formula  symmetry  case  functional  density of states within about 0.4 eV of the Fermi level [states/eV per atom]
TaRe  Cmmm  neutral Ta vacancy, 32-atom cell  LDA  0.595